Ca4AsSe2Cl in I4/mmm by PBEsol -> cell volume per atom 25.2 Å³/atom